Computed values

- alpha-quartz SiO2 (P3221), Ge on Si's site next to interstitial H, net spin 1 μB at charge 0 and 0 μB at charge -1: DD-r²SCAN (remark: it has rearranged away from the named sites; one charge is never the lowest (negative U); such values missed their lab check) vertical emission energy if radiative (electron capture at charge 0) 2.18 eV, vertical photoionization energy (electron release from charge -1) 5.90 eV, vertical emission energy if radiative (hole capture at charge -1) 4.68 eV, vertical photoionization energy (hole release from charge 0) 8.40 eV